DFT results

Calculations on a Zr monomer on Rh(110) with transition-state theory on PBEsol (remark: the same calculation in r2SCAN+rVV10 missed its lab check on barriers; the adatom is metastable, as it's lower once it enters or rearranges the surface; the prefactor is assumed, and may be tenfold off) yield a rate per path of exchange with a surface atom (25 °C) of 29000 s⁻¹, a rate per path of exchange with a surface atom (100 °C) of 1e+06 s⁻¹, a rate per path of exchange with a surface atom (250 °C) of 5.8e+07 s⁻¹ and a rate per path of exchange with a surface atom (400 °C) of 5.5e+08 s⁻¹.